First-principles data

rev-vdW-DF2 run on SiCl adsorbate layer on the Si termination of HfSi(210) (axis convention b < c < a), slab cell with a surface area of 1.07 nm² (remark: at best metastable in rev-vdW-DF2) finished: Φ(θ = 1.9 nm⁻²) = 4.67 eV, average Bader charge per adsorbate at a coverage of 1.9 nm⁻² = -0.44 e, Φ(θ = 2.8 nm⁻²) = 4.80 eV, average Bader charge per adsorbate at a coverage of 2.8 nm⁻² = -0.44 e
rev-vdW-DF2 run on atomic O adlayer on the Si/Ti-terminated C54-TiSi2(131) surface (a < b < c), slab cell with a surface area of 1.11 nm² (remark: the surface itself rearranges) finished: Φ(θ = 8.1 nm⁻²) = 5.28 eV, average Bader charge per adsorbate at a coverage of 8.1 nm⁻² = -1.50 e, Φ(θ = 10.9 nm⁻²) = 5.38 eV, average Bader charge per adsorbate at a coverage of 10.9 nm⁻² = -1.52 e
r2SCAN+rVV10 run on pristine Ru(0001), full inhibitor layer of 1,2-ethanedithiol (bound by ethanedithiol → C2H5S2* + ½ H2), A = 1.57 nm², θ = 3.2 molecules nm⁻² finished: Φ = 2.40 eV
rev-vdW-DF2 run on adlayer of cod on Al-terminated θ-CuAl2(001), 1.83 nm² cell, cod: 1,5-cyclooctadiene (remark: the surface itself rearranges; a forced packing, past saturation) finished: Φ(θ = 3.8 nm⁻²) = 4.23 eV, average Bader charge per adsorbate at a coverage of 3.8 nm⁻² = -1.27 e
RPBE on rescaled r2SCAN geometries run on Rh (space group #225), freestanding 0.76-nm-thick (100)-oriented thin film, thickness: 4 atomic layers, adsorbate: O (ordered, top side only), coverage: 6.9 atoms/nm² (remark: this method missed its lab check on elements' work functions) finished: electron work function W, mean of the top and bottom sides = 5.13 eV
r2SCAN+rVV10 run on pseudomorphic Pb on bare ZrN(100), 1 monolayer finished: Φ = 3.77 eV, d_min(first layer–N_sub) = 2.78 Å, QTAIM (Bader) charge per atom of the first layer = -0.10 e, absolute value of the Hirshfeld-projected spin moment per atom, top layer = 0.00 Bohr magnetons
r2SCAN+rVV10 run on pseudomorphic W on clean cubic TaN(100), 1-ML overlayer (remark: depends on the slab's thickness, as the crystal is unstable; a soft, vacancy-free slab, unlike the real crystal; the slab's layers can slide, which moves energies by 0.2 eV) finished: Φ = 4.51 eV, d_min(first layer–N_sub) = 2.06 Å, QTAIM (Bader) charge per atom of the first layer = 0.10 e, absolute value of the Hirshfeld-projected spin moment per atom, top layer = 0.57 Bohr magnetons, d-band center of the top layer relative to the Fermi level = 0.13 eV
RPBE on rescaled r2SCAN geometries run on Cu (space group #225), freestanding 0.62-nm-thick (111)-oriented thin film, thickness of 3 atomic planes (remark: this method missed its lab check on elements' work functions) finished: work function Φ = 4.53 eV